Simulation summary

crystal & case & theory & remark & E$_{surf}$ (mean of both faces, relative to the crystal and free HF at 0 K) [J/m^2] & energy with respect to the bulk monoclinic (P21/c) phase and isolated HF at 0 K [meV per cation] \\
\hline
a free-standing (100) film of 8 cation layers cut from tetragonal (P42/nmc) Hf0.5Zr0.5O2 & indexed on a 3.6 × 3.6 × 5.2 Å cell, Hf and Zr in alternate planes, with 1 HF taken up on each face per 37 Å² cell & PBEsol on r²SCAN+rVV10 geometries & not checked against measurements; it may have no barrier to the lower form; only metastable & 0.4 & 224.7 \\